intermediate in the aqueous cleavage of the Si-N bond of Si(OH)3-NH2 (a cluster model of silicon nitride) by OH⁻, 6 further explicit waters, etchant at 1 mol/L, associative path; at this point: adduct
functional: B3LYP-D4/C-PCM
Si-N distance (bond to the leaving group): 2.053 Å

bare GaAs(110), I atom (bonded to Ga of the surface) of reacted SiH2I2 (split into H2ISi (on As) and I (on Ga)), coverage 0.74 per nm²
functional: r²SCAN ΔSCF on r²SCAN+rVV10 geometries
remark: not checked against measurements; other products may be lower
core-level I 3d5/2 binding-energy shift (relative to I bonded to Si in gaseous SiH2I2): -2.73 eV
initial-state part of the I 3d5/2 shift (relative to I bonded to Si in gaseous SiH2I2): -0.77 eV
final-state (screening) part of the I 3d5/2 shift (relative to I bonded to Si in gaseous SiH2I2): -1.96 eV

Si3H8* → SiH3SiHSiH3* + H* reaction on tmm-precovered (2.1 tmm/nm²) RuSi(110) of CsCl type with Ru/Si termination, 0.97 nm² cell, tmm: trimethylenemethane
functional: RPBE//rev-vdW-DF2
remark: the barrier may be far too high, as the path may not begin at the reactant's lowest pose; the clean surface was searched harder than the layer
energy of the transition state less that on the clean surface, both relative to the gas: 1.03 eV

gaseous W(vtms)(CO)4, name: tetracarbonyl(vinyltrimethylsilane)tungsten
functional: ωB97M-V//ωB97X-D3(BJ)
C 2p share of the extra electron's orbital in the rearranged anion: 50 %
W 5d share of the extra electron's orbital in the rearranged anion: 22 %
O 2p share of the extra electron's orbital in the rearranged anion: 14 %
share of the extra electron's orbital in the rearranged anion that lies outside the free atoms' occupied shells: 6 %
root-mean-square radius of the extra electron's orbital in the rearranged anion: 2.3 Å

amorphous oxide with a metal composition of In:Ga:Zn = 1:4:1, In atom (neighbours O at 2.12, 2.13, 2.16 and 2.27 Å; H at 1.77 Å; nearest metal Ga at 3.17 Å; 1.77 Å from the defect) at an O vacancy holding two H (charge 0; as two H on metals; the missing O was bonded to 1 In, 1 Ga and 1 Zn; nearest metals Ga at 1.7 Å, Zn at 2.1 Å, In at 2.3 Å, Ga at 3.3 Å and Ga at 3.7 Å)
functional: r2SCAN meta-GGA
remark: not checked against measurements; a learned potential made the glass; with the core hole its sign may differ
initial-state In 1s binding-energy shift (relative to its element's mean in the defect-free film): 0.24 eV
initial-state In 1s binding-energy shift (relative to the same atom without the defect): 0.23 eV

one hafnium atom on an unsupported GaS monolayer with one sulfur vacancy on the upper side
functional: r²SCAN+rVV10
remark: this method missed its lab check; a lower state that displaces an atom of the sheet isn't counted
binding energy (at its deepest site, against the free atom, positive if bound): 5.26 eV
energy relative to bulk Hf (at its deepest site): 1.42 eV
energy relative to an adatom on the pristine sheet (at its deepest site): -4.13 eV

amorphous Ga2O3, one Kr atom, at one cell's lowest site, centred 2.38 Å from the nearest atom of the undisturbed glass, closest contact Kr to O 2.68 Å, at rest
functional: r²SCAN+rVV10
remark: a learned potential made the glass
harmonic wavenumber of the guest with the glass held still (highest mode): 150 cm-1
harmonic wavenumber of the guest with the glass held still (2nd highest mode): 130 cm-1
harmonic wavenumber of the guest with the glass held still (3rd highest mode): 130 cm-1

low quartz (SiO2), S(O)–Zr(Si), net spin moment: 1 μB for charge +3, 0 μB for charge +2, metastable defect configuration for charge +2
functional: DD-r²SCAN
remark: it has rearranged away from the named sites; an unsure charge correction; one vibration describes it poorly; such values missed their lab check
Huang Rhys factor (charge +3, from the geometry of charge +2): 75
effective phonon energy (charge +3, along the +3/+2 configuration coordinate): 23 meV
Huang Rhys factor (charge +2, from the geometry of charge +3): 51
effective phonon energy (charge +2, along the +3/+2 configuration coordinate): 25 meV
emission width at 0 K (electron capture at charge +3): 0.50 eV
emission width at 0 K (hole capture at charge +2): 0.52 eV

(Ga, Lu)-codoped w-AlN with Ga on 4.17% and Lu on 4.17% of cation sites, σ = 0, Al44Ga2Lu2N48 SQS (one configuration), homogeneous P reversal, wurtzite → h-BN-like → inverted wurtzite
functional: HSE06 on r²SCAN+rVV10 geometries
remark: not checked against measurements
switching barrier: 228.9 meV per formula unit

bond-breaking attack by aqueous F⁻ on the Si–O bond of the Ga-silicate model cluster SiF3–OGa(OH)2(H2O), associative pathway, 3 additional explicit waters, etchant concentration 1 mol/L
functional: ωB97M-V/C-PCM//B3LYP-D4
remark: this method missed its lab check; the metal has fewer neighbors than in many solids, so may react far more easily than its film; the metal may hold too few waters; forms with a further bridge, which can be much lower, were left out
Gibbs energy barrier at 25 °C (largest rise from the reactants or any minimum reached first): 36.9 kJ/mol
log10 of the Eyring rate per bond in s⁻¹ (25 °C, 1 mol/L of etchant): 6.3

wurtzite GaN (P63mc), As on N's site next to Mn on Ga's site, charge 0, spin 2, about C3v symmetry, nucleus: Mn with 3 N at 1.99 to 2.00 Å and 1 As at 2.31 Å, part of the defect and with the most spin
functional: PBEsol on HSE06 geometries
net spin on the atom (in its Voronoi cell): 3.576 electrons

amorphous oxide of Ga and Zn in the atomic ratio 1:2, O atom (bonded to 2 Ga and 1 Zn; 3.65 Å from the defect) at interstitial H (charge +1; as a hydroxyl; nearest metals Ga at 2.4 Å, Zn at 2.4 Å, Zn at 2.5 Å, Zn at 2.9 Å and Zn at 3.0 Å)
functional: r2SCAN meta-GGA
remark: not checked against measurements; a learned potential made the glass; includes a lasting rearrangement of the glass; without the cell's charged background, about 0.2 eV higher per unit of positive charge; with the core hole its sign may differ
initial-state O 1s binding-energy shift (relative to its element's mean in the defect-free film): 0.30 eV
initial-state O 1s binding-energy shift (relative to the same atom without the defect): 0.03 eV